DFT results

When the (001) surface of dimorphite (As₄S₃) in Pnma is calculated with r²SCAN+rVV10, the surface formation energy is 0.19 J m⁻². We ran r²SCAN on the (114) surface of tetragonal Ca₈Ti₇GeO₂₄ in I4/m and found that its surface formation energy is 1.26 J m⁻². When the (10-12) surface of trigonal Li₂TeCl₆ in P-31m is calculated with r²SCAN+D4, the surface formation energy is 0.14 J m⁻². When the (120) surface of monoclinic LiCu₇Ga₈O₁₆ in C2/m is calculated with r²SCAN, the surface formation energy is 0.83 J m⁻².